Calculated properties

Task: estimate the transition-state theory on HSE06-D3(BJ)//r²SCAN+rVV10 with a CCSD(T) cluster correction result for the etch step (*Si)3SiBr + NH3(g) → (*Si)3Si(NH2) + HBr(g) (NH3 replacing Br) on Br-covered Si(111) with one adatom bound to each topmost Si (1.15 nm² cell) (remark: r2SCAN+rVV10 missed its lab check on barriers).
Answer: log10 of the rate of crossing the barrier in s⁻¹ (from the gas at 1 Torr, per free site, 25 °C) -24.3, log10 of the rate of crossing the barrier in s⁻¹ (from the gas at 1 Torr, per free site, 250 °C) -13.4, log10 of the rate of crossing the barrier in s⁻¹ (from the gas at 1 Torr, per free site, 600 °C) -7.5 and log10 of the rate constant of crossing the barrier in s⁻¹ (from the adsorbed state, 25 °C) -17.9

Task: estimate the RPBE//r²SCAN+rVV10 result for the reaction O-WCl4* + BH3 → O-WHCl3* + BH2Cl (ligand swap with a co-reactant; following O-H* + WCl5 → O-WCl4* + HCl; the grafted W is bonded to one O and one OH of the surface) on α-cristobalite SiO2(101) surface with a single-silanol density of 4.9 nm⁻² (1.63 nm² cell) (remark: not checked against measurements).
Answer: adsorption energy before reaction (negative if bound) -0.91 eV, reaction energy (from the separated reactants to the separated products) -0.52 eV, reaction energy (from the separated reactants to the separated products, at the best site found) -0.18 eV, reaction energy (from the separated reactants to the adsorbed products, before desorption) -0.71 eV and desorption energy of the gaseous product 0.19 eV

Q: What does transition-state theory on rev-vdW-DF2//r²SCAN+rVV10 give for the reaction SiH4(g) → SiH3* + H* (dissociative adsorption) at the two atoms of one dimer (bare Ge and bare Ge) on bare (2×1) surface of three epitaxial Ge layers on Si(001) (2.36 nm² cell) (remark: r2SCAN+rVV10 missed its lab check on barriers)?
A: The log10 of the rate constant of crossing the barrier in s⁻¹ (from the adsorbed state, 800 °C) is 8.4.

Task: estimate the binary-encounter-Bethe (BEB) theory on G0W0 levels//ωB97X-D3(BJ) result for gaseous AlH2(NEtMe) (name: (ethylmethylamido)dihydridoaluminium) (remark: this method missed its lab check).
Answer: peak total electron-impact ionization cross section 15.3 Å²

Task: estimate the r²SCAN+rVV10 result for the reaction Ti-O + CH3OH → Ti-OCH3 + H-O of one molecule with one Ti-O bond in amorphous TiO2 (at one 1.93 Å bond picked for a low product, with the attacked Ti bonded to 5 O, and the leaving O to 2 Ti at an angle of 155° to the bond, at the transition state) (remark: a learned potential made the glass; other bonds change too; the attacked bond doesn't fully break).
Answer: Bader charge of the attacked Ti 2.34 e, Bader charge of the leaving O -1.19 e, Bader charge of the molecule's O -1.23 e and Bader charge of the transferred H 0.63 e

Task: estimate the DD-PBE0 on HSE06 geometries result for the (N_P–S_P) defect complex in zinc-blende GaP (charge 0, spin 1/2, about Cs symmetry, nucleus: Ga with 1 N at 2.05 Å, 2 P at 2.43 to 2.44 Å and 1 S at 2.59 Å, with the most spin) (remark: this charge is never the stable one).
Answer: net spin on the atom (in its Voronoi cell) 0.185 electrons

Task: estimate the r²SCAN+rVV10//rev-vdW-DF2 result for the COOH adsorbate on Ru(10-15) precovered with ethylcyclopentadienyl at an areal density of 1.8 nm⁻² (1.69 nm² cell) (remark: the same calculation in rev-vdW-DF2 missed its lab check on clean surfaces).
Answer: formation energy (against H2O(g), CH4(g) and H2(g)) 0.76 eV

Task: estimate the r²SCAN+rVV10 result for the IrO2/o-Hf0.5Zr0.5O2/IrO2 stack in short circuit ((001)-oriented Pca2_1 film, O-terminated (100) electrodes) (8 cation planes thick, ordered alloy, rutile IrO2 strained to fit the film, abrupt single-domain model, polarization counted from cubic fluorite, with 1/2 O removed for each outermost cation at its top interface, polarized toward the top interface) (remark: not checked against measurements; an electrode reconstructed; the film became distorted at an interface).
Answer: out-of-plane zero-field polarization of the structure in the film's middle (counted from cubic fluorite) 32.0 μC/cm², electric displacement field in the film's middle 27.1 μC/cm² and out-of-plane strain in the film's middle (relative to the bulk at the same in-plane lattice) 0.5 %

Q: What does r²SCAN with HSE06 band edges give for the Ni_Y defect in rhombohedral YOF (No. 166) (in the growth that favours it most, with chemical potentials relative to the elements of -1.31 eV for Ni and -8.27 eV for Y) (remark: not checked against measurements)?
A: The formation energy with Fermi level at valence band top (charge +2) is 0.24 eV, the formation energy with Fermi level at valence band top (charge +1) is 1.27 eV, the formation energy with Fermi level at valence band top (charge 0) is 2.16 eV, the formation energy with Fermi level at valence band top (charge -1) is 4.53 eV, the formation energy with Fermi level at valence band top (charge -2) is 9.04 eV and the formation energy with Fermi level in mid gap is 1.21 eV.

Q: What does r²SCAN+rVV10 give for Be and Si co-doped wurtzite GaN (4.17% and 4.17% of cation sites, respectively) (stress-free, one quasi-random Ga44Be2Si2N48 cell)?
A: The volume per cation site is 22.10 Å³, the c/a ratio is 1.629 and the mean internal parameter u is 0.3767.

Task: estimate the transition-state theory on rev-vdW-DF2//r²SCAN+rVV10 result for the etch step (*N)2(*NH)SiF + HF(g) + H2O(g) → (*N)(*NH)SiF2 + *NH + H2O(g) (HF breaking the Si-N back bond (to *N), with H2O as the proton's relay) on NH2/NH-terminated a-Si3N4 (4.3 NH2 nm⁻², 4.3 NH nm⁻²) (at the Si that starts bonded to F at 1.61, N at 1.70, N at 1.78 and N at 1.82 Å, whose 1.78 Å bond breaks, 1.16 nm² cell) (remark: r2SCAN+rVV10 missed its lab check on barriers; a lower path may exist; its edge-sharing tetrahedra may be unusually reactive; one patch of a glass that a learned potential made; one site of one small amorphous model; the surface is metastable, as it has a lower form).
Answer: log10 of the rate constant of crossing the barrier in s⁻¹ (from the adsorbed state, 25 °C) -16.7, log10 of the rate constant of crossing the barrier in s⁻¹ (from the adsorbed state, 250 °C) -4.2 and log10 of the rate constant of crossing the barrier in s⁻¹ (from the adsorbed state, 600 °C) 2.4

Task: estimate the binary-encounter-Bethe (BEB) theory on G0W0 levels//ωB97X-D3(BJ) result for gaseous Si(OEt)2 (name: diethoxosilicon) (remark: not checked against measurements).
Answer: electron energy at the peak of the ionization cross section 76 eV

Q: What does TASK on r²SCAN geometries give for InAs (F-43m) with a substitutional antimony concentration of 1.1×10²¹ cm⁻³ (6.25% of the arsenic sublattice) (periodic array of neutral dopants, at the undoped r2SCAN+rVV10 lattice, no spin-orbit coupling) (remark: not checked against measurements)?
A: The dopant scattering potential for electrons (rms matrix element times cell volume, between states 1.03 Å⁻¹ apart and 1.19 eV from the band edge) is 48 eV Å³.

Task: estimate the r²SCAN+rVV10 on rescaled PBEsol geometries result for adsorbed atomic B on the (111) surface of Cu (Fm-3m) (unreconstructed, with the A step (close-packed, with a square microfacet), on the vicinal (557) surface with terraces 12.4 Å wide, one B per 7.6 Å of step, with B in the terrace's middle, bonded to 4 Cu of the terrace) (remark: not checked against measurements).
Answer: energy relative to its best terrace site 0.01 eV

Q: What does ωB97M-V/SMD//B3LYP-D4 give for the aqueous oxidation of the Si-Si bond of SiH2-SiH2 in the ring SiH2(SiH2)5 (a cluster model of amorphous silicon) by peracetic acid (3 further explicit waters, etchant at 1 mol/L, one-step oxidation) (remark: this method missed its lab check)?
A: The Gibbs energy of the reactant complex relative to the separated reactants (25 °C) is 25.4 kJ/mol, the Gibbs energy of the transition state relative to the separated reactants (2 Si-O bonds form, Si-Si breaks, O-O breaks and 4 H transfers, 25 °C) is 117.4 kJ/mol and the Gibbs energy of the product complex relative to the separated reactants (25 °C) is -457.3 kJ/mol.

Q: What does r²SCAN ΔSCF on r²SCAN+rVV10 geometries give for an F atom (bonded to 2 Ga of the surface) of reacted SiF4 (split into F3Si (on Ga and O) and F (on Ga)) on pristine β-Ga2O3(010) (coverage 0.73 per nm²) (remark: its lab check passed, but had no case like this; the surface is metastable, as it has a lower form; other products may be lower)?
A: The core-level F 1s binding energy (from the vacuum level of the adsorbate-free surface, calibrated to one measured line) is 691.44 eV.

Task: estimate the ωB97M-V//ωB97X-D3(BJ) result for gaseous Mn(CO)(OH2) (name: aqua(carbonyl)manganese) (remark: not checked against measurements; spin-contaminated).
Answer: adiabatic ionization energy 5.51 eV

Task: estimate the HSE06 result for the (N_O–Y_Zr) defect complex in ordered Hf0.5Zr0.5O2 (No. 7) (polar orthorhombic phase, Hf and Zr in alternate (001) planes, charge +1, spin 1/2, on the O site with 2 Hf and 1 Zr at a mean 2.11 Å, about C1 symmetry, nucleus: O with 2 Hf at 2.06 to 2.24 Å, 1 Zr at 2.15 Å and 1 Y at 2.34 Å, 2.77 Å from the atom with the most spin).
Answer: principal ¹⁷O hyperfine value (smallest in size) -0.91 MHz, principal ¹⁷O hyperfine value (middle in size) -0.95 MHz, principal ¹⁷O hyperfine value (largest in size) -6.89 MHz and core-polarization part of the isotropic ¹⁷O hyperfine coupling 1.28 MHz

Task: estimate the optB88-vdW//rev-vdW-DF2 result for SiHCl2 adsorbate on the Si-terminated (011) surface of PtSi (axis setting b < a < c) precovered with 15.8 Si atoms per nm² (1.58 nm² cell) (remark: the same calculation in rev-vdW-DF2 missed its lab check on clean surfaces; the surface itself rearranges; the layer rearranges into a higher form than its reference, and a lower one may exist; the search may have missed a lower arrangement of the layer).
Answer: formation energy (against HCl(g), SiH4(g) and H2(g)) -2.64 eV and change in adsorption energy from the clean surface (positive if weaker) 0.08 eV

Task: estimate the RPBE at r²SCAN's lattice result for the (Be_In–O_P) defect complex in zinc-blende InP (charge 0, C3v symmetry).
Answer: mean distance from Be to 3 P neighbours (for the defect's Be, 64-site cell, one k-point) 2.146 Å and mean distance from O to 3 In neighbours (for the defect's O, 64-site cell, one k-point) 2.210 Å

Q: What does r2SCAN give for a molecule of N2 occupying an interstice in an amorphous oxide of Ga and Zn in the atomic ratio 2:1 (Fermi level at the conduction band minimum, against N2 gas) (remark: a learned potential made the glass; not checked against measurements; without dispersion)?
A: The standard deviation over sites beside voids of the formation energy (charge 0) is 0.31 eV.

Task: estimate the r²SCAN with a full core hole result for an O atom (neighbours In at 2.05 Å (which has 5 O), In at 2.14 Å (6 O), In at 2.20 Å (6 O)) in amorphous indium zinc oxide with an atomic In:Zn ratio of 5:1 (defect-free, quenched sample 5, 1 eV broadening, energy scale calibrated to ZnO's measured peak) (remark: such values missed their lab check; a learned potential made the glass).
Answer: onset of the O K-edge absorption (where the cross-section reaches 0.25 Mb) 531.16 eV, centroid of the O K-edge absorption (over 528 to 548 eV) 538.25 eV, peak energy of the O K-edge absorption (1st of 3 peaks) 533.2 eV, peak energy of the O K-edge absorption (2nd of 3 peaks) 536.4 eV and peak energy of the O K-edge absorption (3rd of 3 peaks) 540.0 eV

Q: What does r²SCAN with a full core hole give for an O atom (of a hydroxyl; neighbours Ga at 1.92 Å (which has 6 O), Zn at 2.03 Å (5 O), In at 2.59 Å (6 O); H at 0.984 Å; 0.98 Å from the defect) at interstitial H (charge +1; as a hydroxyl; nearest metals Ga at 2.4 Å, Zn at 2.4 Å, Zn at 2.7 Å, In at 3.0 Å and In at 3.2 Å) in amorphous In-Ga-Zn oxide (In:Ga:Zn = 3:1:1) (1 eV broadening, energy scale calibrated to ZnO's measured peak) (remark: such values missed their lab check; a learned potential made the glass)?
A: The onset of the O K-edge absorption (where the cross-section reaches 0.25 Mb) is 533.93 eV, the centroid of the O K-edge absorption (over 528 to 548 eV) is 539.66 eV, the peak energy of the O K-edge absorption (1st of 2 peaks) is 536.3 eV and the peak energy of the O K-edge absorption (2nd of 2 peaks) is 539.8 eV.

Task: estimate the RPBE on PBEsol geometries result for Au-site Pt impurity at the 60° dislocation (b = 1/2⟨110⟩) in Au (No. 225) (Burgers vector 1/2⟨110⟩, line along ⟨110⟩, glide plane (111), one defect per 8.7 Å of line) (remark: the same calculation in r2SCAN missed its lab check in other metals).
Answer: binding energy to the dislocation (positive if they attract) 0.05 eV